Computed values

Cd5 Hg1 S3 Se1 Te2 in Cm, No. 8 by PBEsol (remark: doubtful: the gap is so narrow that the bands may be inverted) → conduction-band effective mass 0.05 m₀
Ca2AgGaN in P21/m by PBEsol (remark: without LO-TO splitting) → highest phonon wavenumber at q = 0 (without LO–TO splitting) 554 cm-1